zirconium ruthenium silicide (Zr2RuSi3) (P63/mmc)
functional: HISS
calculated bandgap energy: 0.0 eV